Calculated properties

melt-quenched amorphous InGaZnO$_4$ (quench rate 3 K/ps), Zn atom (with a share of the trapped electrons; neighbours O at 1.97, 2.04 and 2.12 Å; nearest metal Ga at 2.55 Å; 1.8 Å from the defect) at an O vacancy (charge 0; the missing O was bonded to 2 Ga and 2 Zn; nearest metals Ga at 1.5 Å, Zn at 1.8 Å, Zn at 1.9 Å, Ga at 2.4 Å and Zn at 3.5 Å); LAK on r2SCAN geometries (remark: such values missed their lab check; a learned potential made the glass); ⁶⁷Zn quadrupolar coupling constant C_Q: 21.6 MHz; EFG tensor asymmetry: 0.62